{"compound": "wurtzite AlN", "space_group": "P63mc", "system": "Ca on Al's site, charge +1, spin 1, about Cs symmetry, nucleus: N with 4 Al at 1.86 to 1.91 Å, 2.8 Å from the atom with the most spin, mean of 2 alike", "method": "PBEsol on HSE06 geometries", "¹⁴N Fermi contact hyperfine constant [MHz]": 0.97, "nitrogen-14 anisotropic hyperfine parameter (A∥ − a)/2 [MHz]": 1.89, "¹⁴N quadrupole coupling constant e²qQ/h [MHz]": -0.11, "net unpaired spin inside the atomic Voronoi polyhedron [electrons]": 0.073}
{"compound": "β-Si3N4", "space_group": "P63/m", "system": "Si on N's site next to Si on N's site, charge +1, spin 1/2, on the N site with 3 Si at a mean 1.73 Å and the N site with 3 Si at a mean 1.73 Å, about C3 symmetry, nucleus: N with 3 Si at 1.78 Å, 2.94 Å from the atom with the most spin", "method": "r2SCAN on HSE06 geometries", "remark": "this charge is never the stable one; in a test radical the isotropic part was over 25% off the all-electron value", "¹⁴N Fermi contact hyperfine constant [MHz]": 7.97, "nitrogen-14 anisotropic hyperfine parameter (A∥ − a)/2 [MHz]": 3.08}
{"compound": "rock salt MgO", "system": "complex of a N-on-O substitution and the Mg vacancy (N_{O}–V_{Mg}), charge -1, spin 1, about C2v symmetry, nucleus: N with 5 Mg at 2.19 to 2.24 Å, part of the defect and with the most spin", "method": "hybrid DFT (HSE06)", "¹⁴N Fermi contact hyperfine constant [MHz]": 13.7, "nitrogen-14 anisotropic hyperfine parameter (A∥ − a)/2 [MHz]": -19.8, "¹⁴N quadrupole coupling constant e²qQ/h [MHz]": -7.39, "quadrupolar asymmetry parameter ηQ": 0.04, "net unpaired spin inside the atomic Voronoi polyhedron [electrons]": 1.638, "net s-electron spin within the atom's projector augmented-wave sphere [electrons]": 0.032}
{"compound": "wurtzite GaN", "system": "complex of a Fe-on-Ga substitution and the Be interstitial (Fe_{Ga}–Be_{i}), charge +1, spin 2, about Cs symmetry, nucleus: N with 1 Be at 1.65 Å, 3 Ga at 1.98 to 2.03 Å and 1 Fe at 2.19 Å, 2.19 Å from the atom with the most spin, mean of 2 alike", "method": "hybrid DFT (HSE06)", "¹⁴N Fermi contact hyperfine constant [MHz]": 4.06, "nitrogen-14 anisotropic hyperfine parameter (A∥ − a)/2 [MHz]": 0.75, "net unpaired spin inside the atomic Voronoi polyhedron [electrons]": 0.051, "net s-electron spin within the atom's projector augmented-wave sphere [electrons]": 0.006, "net p-electron spin within the atom's projector augmented-wave sphere [electrons]": 0.028}
{"compound": "cubic BN", "system": "complex of a Be-on-B substitution and a Mg-on-B substitution (Be_{B}–Mg_{B}), charge -1, spin 1/2, about Cs symmetry, nucleus: N with 3 B at 1.50 to 1.52 Å and 1 Mg at 1.85 Å, 2.96 Å from the atom with the most spin", "method": "hybrid DFT (HSE06)", "¹⁴N Fermi contact hyperfine constant [MHz]": 1.90, "nitrogen-14 anisotropic hyperfine parameter (A∥ − a)/2 [MHz]": 2.05, "¹⁴N quadrupole coupling constant e²qQ/h [MHz]": -3.01, "quadrupolar asymmetry parameter ηQ": 0.03, "net unpaired spin inside the atomic Voronoi polyhedron [electrons]": 0.032, "net s-electron spin within the atom's projector augmented-wave sphere [electrons]": 0.001}
{"compound": "HfZrO4", "space_group": "Pc", "system": "complex of a N-on-O substitution and a Si-on-Hf substitution (N_{O}–Si_{Hf}), polar orthorhombic phase, Hf and Zr in alternate (001) planes, charge +2, spin 1/2, on the O site with 2 Hf and 2 Zr at a mean 2.19 Å, about C1 symmetry, nucleus: N with 1 O at 1.36 Å, 1 Si at 1.81 Å and 1 Zr at 2.39 Å, part of the defect and with the most spin", "method": "r2SCAN on HSE06 geometries", "remark": "in a test radical the isotropic part was over 25% off the all-electron value", "¹⁴N Fermi contact hyperfine constant [MHz]": 56.4, "nitrogen-14 anisotropic hyperfine parameter (A∥ − a)/2 [MHz]": 38.5}
{"compound": "beta-Ga2O3", "system": "complex of a Cl-on-O substitution and a N-on-O substitution (Cl_{O}–N_{O}), charge +1, spin 1/2, on the O site with 3 Ga at a mean 1.91 Å and the O site with 3 Ga at a mean 1.87 Å, about C1 symmetry, nucleus: N with 3 Ga at 1.89 to 1.93 Å, part of the defect and with the most spin", "method": "DD-PBE0 on HSE06 geometries", "¹⁴N Fermi contact hyperfine constant [MHz]": 34.4, "nitrogen-14 anisotropic hyperfine parameter (A∥ − a)/2 [MHz]": 41.6, "¹⁴N quadrupole coupling constant e²qQ/h [MHz]": 4.19, "net unpaired spin inside the atomic Voronoi polyhedron [electrons]": 0.891}
{"compound": "sinoite (Si2N2O)", "system": "Bi-on-Si substitution (Bi_{Si}), charge 0, spin 1/2, about C1 symmetry, nucleus: N with 2 Si at 1.68 Å and 1 Bi at 2.11 Å, 3.95 Å from the atom with the most spin", "method": "hybrid DFT (HSE06)", "¹⁴N Fermi contact hyperfine constant [MHz]": 43.2, "nitrogen-14 anisotropic hyperfine parameter (A∥ − a)/2 [MHz]": 12.5, "¹⁴N quadrupole coupling constant e²qQ/h [MHz]": -2.57, "quadrupolar asymmetry parameter ηQ": 0.73, "net unpaired spin inside the atomic Voronoi polyhedron [electrons]": 0.230, "net s-electron spin within the atom's projector augmented-wave sphere [electrons]": 0.017}
{"compound": "hexagonal La2O3", "space_group": "P-3m1", "system": "complex of a N-on-O substitution and an Y-on-La substitution (N_{O}–Y_{La}), charge 0, spin 1/2, on the O site with 6 La at a mean 2.73 Å, about Cs symmetry, nucleus: N with 1 Y at 2.69 Å, 5 La at 2.71 to 2.87 Å and 2 O at 3.05 Å, part of the defect and with the most spin", "method": "hybrid DFT (HSE06)", "¹⁴N Fermi contact hyperfine constant [MHz]": 13.3, "nitrogen-14 anisotropic hyperfine parameter (A∥ − a)/2 [MHz]": 35.7, "¹⁴N quadrupole coupling constant e²qQ/h [MHz]": 6.16, "quadrupolar asymmetry parameter ηQ": 0.12, "net unpaired spin inside the atomic Voronoi polyhedron [electrons]": 0.896, "net s-electron spin within the atom's projector augmented-wave sphere [electrons]": 0.016}
{"compound": "zinc blende GaAs", "space_group": "F-43m", "system": "complex of a Ga-on-As antisite defect and a N-on-As substitution (Ga_{As}–N_{As}), charge 0, spin 1, about Cs symmetry, nucleus: N with 4 Ga at 2.04 to 2.06 Å, part of the defect, 3.96 Å from the atom with the most spin", "method": "hybrid DFT (HSE06)", "remark": "the ground state is unsure", "¹⁴N Fermi contact hyperfine constant [MHz]": -0.81, "nitrogen-14 anisotropic hyperfine parameter (A∥ − a)/2 [MHz]": -0.11, "¹⁴N quadrupole coupling constant e²qQ/h [MHz]": -0.49, "quadrupolar asymmetry parameter ηQ": 0.32, "net unpaired spin inside the atomic Voronoi polyhedron [electrons]": -0.003, "net s-electron spin within the atom's projector augmented-wave sphere [electrons]": -0.001}